First-principles data

Formula & Symmetry & System & Theory & Result \\
\hline
TiPtCuIn & F-43m, no. 216 & - & AM05 & density of states within about 0.2 eV of the Fermi energy 0.421 states/eV per atom; average Fermi velocity 2.908 10⁵ m/s \\
NiCu2 & I4/mmm, no. 139 & - & HSE06 hybrid DFT & density of states within about 0.2 eV of the Fermi energy 0.361 states/eV per atom; average Fermi velocity 8.320 10⁵ m/s \\
YPd2AlGa2 & P-3m1, no. 164 & fixed YPd2ZnGa2 cell & HSE06 hybrid DFT & density of states within about 0.2 eV of the Fermi energy 0.383 states/eV per atom \\
TiMoGe4 & F222, no. 22 & - & r2SCAN+SOC & density of states within about 0.2 eV of the Fermi energy 0.414 states/eV per atom \\